DFT results

We ran rVV10 on AsBrCa3Cl2 (space group P4/mmm) (remark: without LO-TO splitting) and found that its highest optical phonon frequency at Γ is 246 cm^-1.